DFT results

InTl3S4 [I422]
functional: PBEsol
remark: doubtful: the cell and its end members may not have kept one structure
ΔE_mix vs. I4/mcm TlS and I4/mcm InS: 94.90 meV atom⁻¹